Computed values

Task: estimate the r2SCAN meta-GGA result for orthorhombic CaSn2Se2S (Amm2, No. 38) (remark: doubtful: the cell and its end members may not have kept one structure).
Answer: ΔE_mix vs. I4/mmm CaSn2S3 and I4/mmm CaSn2Se3 5.719 meV per atom